DFT results

r2SCAN+rVV10 predicts that C16H9NO2S (P-1) has a formation energy from the elements of -0.08 eV/atom.
r2SCAN predicts that CaLa4Y2 (R-3m) has a formation energy from the elements of 0.01 eV/atom.
r2SCAN predicts that La12ZrIn3 (P4/mmm) has a formation energy from the elements of -0.24 eV/atom.
r2SCAN predicts that TlGeClF6 (P1) has a formation energy from the elements of -2.13 eV/atom.
r2SCAN+U+rVV10 gives RbZnFe2Br8 (C2/m) a formation energy from the elements of -0.93 eV/atom.
r2SCAN gives Ta2Nb4Si5 (Ibam) a formation energy from the elements of -0.61 eV/atom.
r2SCAN+U predicts that VP3O9 (P212121) has a formation energy from the elements of -2.46 eV/atom.
r2SCAN predicts that AuSn (Pnma) has a formation energy from the elements of -0.10 eV/atom. As measured, AuSn (hexagonal, P63/mmc) has a formation enthalpy of -0.158 eV/atom (298 K).